Compound & Space group & System & Theory & Remark & Result \\
\hline
PbIn$_4$Sr$_3$ & Cmcm & electrons & HSE06+SOC & - & thermopower at 900 K for a doping level of 1e+18 cm⁻³ 3 μV K⁻¹; thermopower at 900 K for a doping level of 1e+19 cm⁻³ 2 μV K⁻¹; thermopower at 900 K for a doping level of 1e+20 cm⁻³ 0 μV K⁻¹ \\
BiSb3Te6 & R3m & holes & r2SCAN+SOC & The undoped crystal's own electrons and holes change the coefficient by 10 μV/K or more up to 10¹⁹ per cm³ at 300 K, up to 10¹⁹ at 600 K and up to 10²⁰ at 900 K, and the second set's often at heavier doping and lower temperature too. Those values hang on the gap, and on giving electrons and holes the same relaxation time. r2SCAN usually makes a gap too narrow. HSE06 gives these bands a gap of 0.13 eV & thermopower at 900 K for a doping level of 1e+21 cm⁻³ 82 μV K⁻¹ \\
HgAg$_2$GeSe$_2$S$_2$ & Fmm2 & holes & HSE06+SOC & - & thermopower at 900 K for a doping level of 1e+18 cm⁻³ 392 μV K⁻¹; thermopower at 900 K for a doping level of 1e+19 cm⁻³ 535 μV K⁻¹; thermopower at 900 K for a doping level of 1e+20 cm⁻³ 344 μV K⁻¹; thermopower at 900 K for a doping level of 1e+21 cm⁻³ 160 μV K⁻¹ \\
CsNa3P4O12·4H2O & Imm2 & holes & HSE06+SOC & The holes are so heavy that they may hop rather than move in bands, which the calculation assumes & thermopower at 900 K for a doping level of 1e+18 cm⁻³ 812 μV K⁻¹; thermopower at 900 K for a doping level of 1e+19 cm⁻³ 613 μV K⁻¹; thermopower at 900 K for a doping level of 1e+20 cm⁻³ 415 μV K⁻¹; thermopower at 900 K for a doping level of 1e+21 cm⁻³ 214 μV K⁻¹ \\
Pd$_3$CdO$_4$ & Pm-3n & electrons & HSE06+SOC & - & thermopower at 900 K for a doping level of 1e+18 cm⁻³ -59 μV K⁻¹; thermopower at 900 K for a doping level of 1e+19 cm⁻³ -107 μV K⁻¹; thermopower at 900 K for a doping level of 1e+20 cm⁻³ -159 μV K⁻¹ \\
FeAs2 & Pnnm & holes & HSE06+SOC & - & thermopower at 900 K for a doping level of 1e+21 cm⁻³ 191 μV K⁻¹ \\
TaLaO$_4$ & I4$_1$/a & electrons & HSE06+SOC & - & thermopower at 900 K for a doping level of 1e+18 cm⁻³ -816 μV K⁻¹; thermopower at 900 K for a doping level of 1e+19 cm⁻³ -618 μV K⁻¹; thermopower at 900 K for a doping level of 1e+20 cm⁻³ -420 μV K⁻¹; thermopower at 900 K for a doping level of 1e+21 cm⁻³ -220 μV K⁻¹ \\
21R-SiC & R3m & electrons & HSE06+SOC & - & thermopower at 900 K for a doping level of 1e+18 cm⁻³ -637 μV K⁻¹ \\